PET-OMat-S (machine-learned potential) predicts that Cs4Cu2PSb [Amm2] has a frequency of the lowest Γ-point optical mode (negative values denote imaginary frequencies) of 34.47 1/cm.
r2SCAN+rVV10 predicts that Ta₂CrFeRu₂ [C2/m, No. 12] (remark: doubtful) has a net magnetic moment μ of 0.20 Bohr magnetons per atom.
DFT (r2SCAN) predicts that LuFe2CoC [P4/mmm] has a crystal density of 9.431 g/cm³, an average nearest-neighbour interatomic distance of 2.149 Å, a lattice parameter a of 3.959 Å, a c-axis length of 4.018 Å and a mean distance between the lutetium site and the 12 closest atoms of 2.813 Å.
WC predicts that CaAg6Si2 [P4/mmm] has a mean density of states in a window of roughly ±0.2 eV centred on E_F of 0.294 states/eV per atom.
SevenNet-0 (machine-learned potential) gives SrCa2Ga4 [Immm] a modulus of rigidity (Hill average) of 13.45 GPa, a Young's modulus (Voigt–Reuss–Hill average) of 35.85 GPa, a Poisson's ratio (Voigt–Reuss–Hill average) of 0.333, a polycrystalline longitudinal sound velocity of 3.665 km s⁻¹, a shear sound speed (polycrystalline) of 1.835 km s⁻¹ and a Θ_D (elastic) of 205.5 K.
r2SCANh gives In₄PAsSb₂ [Aem2, No. 39] (at 1.5 GPa) a calculated band gap of 0.64 eV.
TM predicts that FeSn [P6/mmm, No. 191] (remark: doubtful: it includes the strain energy of another functional's geometry) has a formation energy from the elements of -0.12 eV/atom.
DFT (r2SCAN) gives Cs₂Rb₂NiPdSe₄ [Pmm2, No. 25] (remark: doubtful) a hole eff. mass (directional harmonic avg.) of 2.497 m_0.